We ran r²SCAN+rVV10 on S2 Se1 Tl1 U1 in Pmmn and found that its hole eff. mass (b direction) is 0.41 m₀, its hole mass parallel to the c-axis is 1.5 m₀ and its effective hole mass parallel to a is 2.4 m₀. We ran r2SCAN on lithium barium platinum oxide (LiBa3PtO6) in R-3c and found that its μ_Pt is 0.32 Bohr magnetons and its μ_O is 0.09 Bohr magnetons. When Ba(SH)2 in Pnma is calculated with r2SCAN, the E(VB) − E(VB−1) is 0.00 eV. We ran r2SCAN on yttrium zinc silicide (Y3Zn4Si4) in Immm and found that its plasma energy is 3.71 eV, its rms Fermi velocity ⟨v_F²⟩^(1/2) is 6.10 ×10⁵ m/s, its λ × ρ0 is 23.2 ×10⁻¹⁶ Ω m², its min. plasma freq. is 3.32 eV, its ħω_p (max) is 3.95 eV and its resistivity–mean free path product along the best axis is 21.8 ×10⁻¹⁶ Ω m². We ran r2SCAN on yttrium platinum germanide (YPt2Ge2) in P4/nmm and found that its G is 20.6 GPa, its modulus of elasticity in tension is 59.1 GPa, its Poisson ratio (ν) is 0.43, its mass density is 11.3 g/cm3, its bulk modulus is 141 GPa and its Ranganathan–Ostoja-Starzewski anisotropy index is 4.1. We ran r2SCAN on scandium zirconium nitride (ScZr2N3) in Immm and found that its avg. Bader vol. (Sc) is 8.8 Å3, its avg. Bader vol. (Zr) is 11.4 Å3 and its avg. Bader vol. (N) is 13.1 Å3. When intermetallic Ag2Au8Sn in C2/m is calculated with r2SCAN, the ΔEf is -0.03 eV per atom. We ran r²SCAN+rVV10 on SnP2O6F2 in P-3 and found that its effective mass of conduction electrons within the a–b plane is 0.72 m₀ and its electron m* (∥ c) is 0.83 m₀.